First-principles data

At the r2SCAN meta-GGA level, the (0001) surface of In2S3 in R-3c (11.9 Å film) shows an electron affinity of 5.86 eV.